- gaseous AlCl2(dmae)⁻, doublet, anion of: dichloro(2-dimethylaminoethoxo)aluminium: ωB97X-D3(BJ) (remark: the ion is at best metastable) Hirshfeld charge on the Al atom 0.17 e, least positive Hirshfeld charge on one Cl atom -0.41 e, most positive Hirshfeld charge on one Cl atom -0.36 e, Hirshfeld charge on the 2-dimethylaminoethoxo ligand -0.40 e, Hirshfeld spin population on the Al atom 0.66, lowest Hirshfeld spin population on one Cl atom 0.06
- gaseous AlPhCl, name: chloro(phenyl)aluminium: ωB97X-D3(BJ) Hirshfeld charge on the Al atom 0.38 e, Hirshfeld charge on the phenyl ligand -0.15 e, Hirshfeld charge on the Cl atom -0.23 e, Hirshfeld spin population on the Al atom 0.78, Hirshfeld spin population on the phenyl ligand 0.14, Hirshfeld spin population on the Cl atom 0.08
- gaseous AlH3(OH2)⁺, doublet, cation of: aquatrihydridoaluminium: ωB97X-D3(BJ) Hirshfeld charge on the Al atom 0.65 e, least positive Hirshfeld charge on one lone H on the central Al -0.09 e, most positive Hirshfeld charge on one lone H on the central Al 0.02 e, Hirshfeld charge on the aqua ligand 0.41 e, Hirshfeld spin population on the Al atom 0.31, lowest Hirshfeld spin population on one lone H on the central Al 0.00
- gaseous AlH2(NH2)⁺, doublet, cation of: amidodihydridoaluminium: ωB97X-D3(BJ) Hirshfeld charge on the Al atom 0.77 e, Hirshfeld charge on each lone H on the central Al -0.09 e, Hirshfeld charge on the amido ligand 0.40 e, Hirshfeld spin population on the Al atom 0.04, Hirshfeld spin population on each lone H on the central Al 0.03, Hirshfeld spin population on the amido ligand 0.90
- gaseous AlCl2(OH), name: dichloro(hydroxo)aluminium: ωB97X-D3(BJ) Hirshfeld charge on the Al atom 0.61 e, Hirshfeld charge on each Cl atom -0.19 e, Hirshfeld charge on the hydroxo ligand -0.22 e
- gaseous Al(OH)⁺, doublet, cation of: hydroxoaluminium: ωB97X-D3(BJ) Hirshfeld charge on the Al atom 1.10 e, Hirshfeld charge on the hydroxo ligand -0.10 e, Hirshfeld spin population on the Al atom 0.95, Hirshfeld spin population on the hydroxo ligand 0.05
- gaseous AlCl3(PMe3)⁻, doublet, in loosely held pieces, anion of: trichloro(trimethylphosphine)aluminium: ωB97X-D3(BJ) (remark: the ion is at best metastable) Hirshfeld charge on the Al atom 0.12 e, least positive Hirshfeld charge on one Cl atom -0.35 e, most positive Hirshfeld charge on one Cl atom -0.32 e, Hirshfeld spin population on the Al atom 0.76, Hirshfeld spin population on each Cl atom 0.08
- gaseous AlH3(OMe2), name: (dimethyl ether)trihydridoaluminium: ωB97X-D3(BJ) Hirshfeld charge on the Al atom 0.28 e, Hirshfeld charge on each lone H on the central Al -0.19 e, Hirshfeld charge on the dimethyl ether ligand 0.31 e